| compound | space group | case | functional | zero-phonon line for hole capture in charge state 0 [eV] | reorganisation energy λ for hole capture by a centre of charge 0 [eV] | average phonon energy for hole capture in charge state 0 [meV] | lower bound on the HR factor for hole capture at charge 0 | classical hole capture barrier (q = 0) [eV] | luminescence band maximum for radiative capture of a hole by the defect with charge 0 [eV] |
|---|---|---|---|---|---|---|---|---|---|
| CaWO4 | I41/a | F on O's site | r²SCAN with HSE06 band edges | 4.13 | 0.96 | 79 | 12.1 | 2.62 | 3.17 |